Simulation summary

Q: What does DFT-HSE06 give for a C dopant on a N site paired with a Zr dopant on an Al site in wurtzite aluminium nitride in P63mc (charge -1, spin 1/2, about Cs symmetry, nucleus: Al with 4 N at 1.87 to 1.93 Å, 2.91 Å from the atom with the most spin, mean of 2 alike)?
A: The e²qQ/h of ²⁷Al is -2.71 MHz, the EFG asymmetry (Vxx − Vyy)/Vzz is 0.10, the integrated spin magnetization in the atom's Voronoi volume is 0.050 electrons, the p-orbital spin population in the atom's PAW sphere is 0.004 electrons and the d-orbital spin population in the atom's PAW sphere is 0.006 electrons.

Q: What does PBEsol on HSE06 geometries give for a Hf dopant on an Al site paired with a Mg dopant on an Al site in sapphire (aluminum(III) oxide) (charge +1, spin 1/2, about C1 symmetry, nucleus: Al with 6 O at 1.85 to 1.96 Å, 1.94 Å from the atom with the most spin)?
A: The e²qQ/h of ²⁷Al is 3.05 MHz and the integrated spin magnetization in the atom's Voronoi volume is -0.003 electrons.

Task: estimate the PBEsol on HSE06 geometries result for an Al dopant on a Si site paired with a B dopant on a Si site in 4H-carborundum in P63mc (4H polytype, charge -1, spin 1/2, on the hexagonal site of Si and the quasi-cubic site of Si, about Cs symmetry, nucleus: Al with 4 C at 1.97 to 2.02 Å, part of the defect, 3.13 Å from the atom with the most spin).
Answer: e²qQ/h of ²⁷Al -3.39 MHz and integrated spin magnetization in the atom's Voronoi volume 0.009 electrons